PBE predicts that Zr₄CN₃ [Pm3̄m] has a GH of 156.5 GPa, an aggregate Young's modulus Y (VRH) of 387.0 GPa and an alloy formation enthalpy from the Fm3̄m parent compounds ZrN and ZrC of -29.02 meV per atom. PET-OMat-S+D3(BJ) (machine-learned potential) predicts that Sb₄SeTe₅ [P2/m] has a GH of 15.40 GPa, an aggregate Young's modulus Y (VRH) of 39.12 GPa and a Poisson's ratio (Hill) of 0.270. PET-OMat-S (machine-learned potential) gives Al₂Ga₂P₃As [Amm2] a GH of 45.43 GPa, an aggregate Young's modulus Y (VRH) of 113.3 GPa, a Poisson's ratio (Hill) of 0.247, an empirical-model Hv of 6.860 GPa, a polycrystalline longitudinal sound velocity of 6.230 km/s and a vt (polycrystal) of 3.612 km/s. PBEsol predicts that Sc₂GeSiO₇ [Cm] has a GH of 59.18 GPa, an aggregate Young's modulus Y (VRH) of 156.8 GPa, a highest zone-center phonon frequency of the computed cell of 1072 cm-1, a Poisson's ratio (Hill) of 0.325, a polycrystalline longitudinal sound velocity of 7.724 km/s and a vt (polycrystal) of 3.934 km/s. Stillinger-Weber (force field) gives Cd₃ZnTeS₃ [R3m] a GH of 34.01 GPa, an aggregate Young's modulus Y (VRH) of 86.16 GPa, a highest zone-center phonon frequency of the computed cell of 402.0 cm-1, an alloy formation enthalpy from the P4̄3m parent compounds Cd₃ZnTe₄ and Cd₃ZnS₄ of 34.51 meV per atom, a Poisson's ratio (Hill) of 0.267 and a polycrystalline longitudinal sound velocity of 4.592 km/s. PBE gives LaSi₂TaO₈ [I4̄m2] a GH of 68.15 GPa, an aggregate Young's modulus Y (VRH) of 181.3 GPa, a C11 of 321.6 GPa, a C12 of 47.08 GPa and a C13 of 120.0 GPa. PET-OMat-S (machine-learned potential) predicts that RbAgC₂N₂ [R3̄] has a GH of 3.51 GPa, an aggregate Young's modulus Y (VRH) of 9.45 GPa, a C11 of 11.87 GPa, a C12 of 4.67 GPa, a C13 of 11.55 GPa and a C33 of 37.36 GPa. PET-OMat-S+D3(BJ) (machine-learned potential) gives W₄S₅SeTe₂ [Cm] a GH of 36.80 GPa, an aggregate Young's modulus Y (VRH) of 90.99 GPa and a Poisson's ratio (Hill) of 0.236.